Relaxed structures from a DFT study of the gas-phase abstraction V(N(CH3)2)4 + CH3 → V(CH3NCH2)(N(CH3)2)3 + CH4

They can include metastable forms and fragments. Learned potentials proposed many of the starting structures.

A free molecule (8 C, 23 H, 4 N and 1 V atoms, triplet), relaxed in ωB97X-D3(BJ):
36
pbc="F F F"
V 0.092 0.069 -0.025
C -2.821 -0.375 -0.431
H -2.714 0.56 -0.991
H -3.803 -0.87 -0.372
N -1.798 -0.858 0.141
C -1.911 -2.105 0.886
H -1.564 -1.931 1.915
H -2.943 -2.492 0.895
H -1.242 -2.846 0.425
C -0.023 -1.467 -2.664
H 0.404 -2.465 -2.897
H -1.079 -1.617 -2.386
H -0.012 -0.887 -3.611
N 0.696 -0.805 -1.605
C 2.092 -0.609 -1.935
H 2.617 -0.103 -1.104
H 2.62 -1.569 -2.112
H 2.231 0.013 -2.845
C 1.868 0.719 2.161
H 1.63 1.691 1.697
H 2.961 0.55 2.054
H 1.662 0.816 3.248
N 1.084 -0.338 1.553
C 1.381 -1.628 2.126
H 2.462 -1.872 2.06
H 0.844 -2.427 1.592
H 1.105 -1.69 3.2
C -1.52 2.518 0.693
H -2.268 3.097 0.108
H -1.053 3.233 1.403
H -2.068 1.778 1.3
N -0.544 1.867 -0.145
C 0.236 2.812 -0.915
H 0.785 3.535 -0.274
H -0.392 3.411 -1.608
H 0.981 2.282 -1.534

A free molecule (8 C, 23 H, 4 N and 1 V atoms, singlet), relaxed in ωB97X-D3(BJ):
36
pbc="F F F"
V 0.065 -0.117 0.27
C 1.143 -0.996 1.755
H 0.621 -1.315 2.665
H 2.091 -0.455 1.929
N 0.991 -1.739 0.616
C 2.129 -2.089 -0.211
H 2.578 -3.035 0.139
H 1.807 -2.227 -1.254
H 2.919 -1.312 -0.188
C -1.058 -2.301 -1.481
H -0.531 -2.959 -0.78
H -2.146 -2.485 -1.378
H -0.779 -2.58 -2.517
N -0.727 -0.921 -1.207
C -1.453 -0.011 -2.077
H -1.216 -0.212 -3.14
H -2.55 -0.101 -1.957
H -1.173 1.035 -1.876
C -1.984 1.691 0.907
H -2.081 2.453 1.705
H -1.449 2.165 0.07
H -3.006 1.439 0.56
N -1.263 0.527 1.393
C -1.936 -0.099 2.507
H -1.427 -1.027 2.8
H -1.964 0.57 3.39
H -2.984 -0.356 2.254
C 1.866 1.223 -1.588
H 1.563 0.353 -2.188
H 1.645 2.14 -2.169
H 2.962 1.179 -1.442
N 1.159 1.227 -0.325
C 1.482 2.354 0.529
H 0.924 2.284 1.475
H 2.561 2.382 0.771
H 1.222 3.313 0.041

The reactants' complex (9 C, 27 H, 4 N and 1 V atoms, triplet), relaxed in ωB97X-D3(BJ):
41
pbc="F F F"
V 0.063 -0.412 0.091
C -0.958 0.577 -2.424
H -0.721 -0.088 -3.278
H -1.882 0.209 -1.953
H -1.164 1.584 -2.837
N 0.12 0.616 -1.454
C 1.385 1.023 -2.037
H 2.184 0.978 -1.282
H 1.336 2.061 -2.419
H 1.678 0.372 -2.884
C -2.089 -1.342 1.772
H -2.069 -0.955 2.81
H -3.128 -1.663 1.559
H -1.444 -2.233 1.73
N -1.64 -0.349 0.816
C -2.416 0.874 0.871
H -2.022 1.614 0.161
H -2.398 1.33 1.881
H -3.476 0.686 0.613
C 1.748 -0.586 2.423
H 1.26 -0.289 3.372
H 1.515 -1.646 2.241
H 2.842 -0.499 2.573
N 1.305 0.227 1.308
C 1.53 1.643 1.523
H 1.153 2.228 0.672
H 2.61 1.863 1.634
H 1.023 2.008 2.438
C 1.843 -2.608 -0.519
H 2.025 -3.584 -0.028
H 2.545 -1.877 -0.091
H 2.088 -2.728 -1.593
N 0.476 -2.168 -0.321
C -0.495 -3.062 -0.92
H -0.319 -3.197 -2.005
H -1.513 -2.663 -0.79
H -0.46 -4.065 -0.452
C -0.634 4.029 -0.802
H -0.814 4.44 0.194
H -0.672 4.689 -1.671
H -0.418 2.964 -0.922
